crystal	symmetry	case	lab value	method	calculated E_gap [eV]
Al4BSb5	Imm2	-	-	PBE0@PBE	1.72
intermetallic Fe3Ga	-	(111) slab, ca. 8 Å thick	-	RPBE	0.00
Ba2CdAs2	Cmc21	(100) surface, 4.6 Å film	-	HSE06@PBE	1.55
MoNi	-	(101) film, about 11 Å thick ({111} on the underlying cubic axes), with Pt for the outermost Ni	-	LDA	0.00
Zn2CdSSe2	Cm, monoclinic	(010) facet, 6.1-Å-thick slab	-	HSE06@PBE	2.74
tantalum titanium niobium boride (Ta2TiNbB4)	P2/m, monoclinic	-	-	PBEsol	0.00
ordered Ga0.75Al0.25As	Cm, monoclinic	(010) facet, 8.1-Å-thick slab	Ga0.75Al0.25As (alloy, F-43m): band gap = 1.81 eV (film, 300 K, direct, reflectivity)	PBE	1.44
intermetallic ThCd3	-	(0001) slab, ca. 10 Å thick	-	PBEsol	0.00
ordered HfGe0.5Si0.5O4	C2/m, monoclinic	-	-	HSE03	2.92
trigonal NbLiO3	-	-	band gap = 4.0 eV (approximate)	HSE06@PBE	5.45
gallium nitride (GaN)	-	(11-20) facet, 4.8-Å-thick slab	bulk GaN (2H, P63mc): band gap = 3.4 eV	PBEsol	1.31
ScGa3O6	R3	-	-	AM05	3.14
Au2Cu3	C2/m	(001) surface, 5.6 Å film	-	PBEsol	0.00
ordered Mg0.2Cd0.8Se	R3m, rhombohedral	(11-20) facet, 6.5-Å-thick slab	-	PBEsol+D3	1.78
otavite (CdCO3)	-	-	-	HSE06@PBE	4.66
cristobalite-type AlPO4	I-4, tetragonal	(100) facet, 5.1-Å-thick slab	bulk AlPO4 (phase not stated): optical gap = 8.1 eV	PBE	5.65
hexagonal Na3P	P63/mmc	-	-	PBEsol	0.44
intermetallic MoRu3	P63/mmc, hexagonal	(0001) facet, 6.4-Å-thick slab	-	PBEsol	0.00
wolframite TaInO4	P2/c, monoclinic	-	-	BLYP	3.58
Bi2Pd	I4/mmm	sheet, 1 layer	bulk Bi2Pd (β, I4/mmm): band gap = 0 eV (a metal, no gap)	vdW-DF-cx	0.00
gallium aluminum arsenide (GaAl2As3)	I-4m2, tetragonal	-	-	HSE06@PBE	1.78
tin silicide (SnSi2)	I4/mmm, tetragonal	(110) facet, 7.1-Å-thick slab	-	vdW-DF-cx	0.00
yttrium aluminum nitride (YAlN2)	R3m, rhombohedral	-	-	PBEsol	1.72
ordered CoGa0.5Al0.5	P4/mmm, tetragonal	(110) facet, 6.1-Å-thick slab	-	LDA	0.00
Pd2Au3	-	(100) film, about 8 Å thick ({211} on the underlying cubic axes)	-	PBE	0.00
ordered AlP0.4As0.6	R3m, rhombohedral	(11-20) facet, 8.0-Å-thick slab	-	r2SCAN	1.60
InAlN2	-	(11-20) film, about 8 Å thick (on the ordered crystal's own axes), with Y for the outermost In	-	HSE06	2.41
SiO2	-	(100) slab, ~10 Å thick, outermost O replaced by Se	-	PBEsol	0.00
AlLiSiGeO6	C2, monoclinic	-	-	HSE06@PBE	5.93
ordered Al0.5Ga0.5P0.5As0.5	Pmc21, orthorhombic	(010) facet, 20.4-Å-thick slab	-	PBEsol	0.93
intermetallic SrIn2	-	(10-10) slab, ~9 Å thick, outermost In replaced by Hg	-	PBEsol	0.00
GaAgSeTe	Cm, monoclinic	(010) facet, 7.9-Å-thick slab	-	optB88-vdW	0.00